First-principles data

amorphous In-Ga-O with In:Ga = 1:5, O atom (bonded to 1 In and 2 Ga; 3.20 Å from the defect) at an O vacancy (charge +2; the missing O was bonded to 1 In and 2 Ga; nearest metals Ga at 1.7 Å, Ga at 2.3 Å, In at 2.5 Å, Ga at 3.0 Å and Ga at 3.2 Å)
functional: LAK on r2SCAN geometries
remark: such values missed their lab check; a learned potential made the glass
¹⁷O quadrupolar coupling constant C_Q: 3.89 MHz